Calculations on a 2D sheet of Sn$_2$SiGeSe$_2$S$_6$ with MACE-MPA-0 (machine-learned potential) yield an energy of mixing from Sn2SiGeSe8 and Sn2SiGeS8 as such sheets of -2.109 meV/atom.
With PBE, we obtain for a 2D sheet of Sn$_2$SiGeSe$_4$S$_4$ an energy of mixing from Sn2SiGeSe8 and Sn2SiGeS8 as such sheets of -1.903 meV/atom.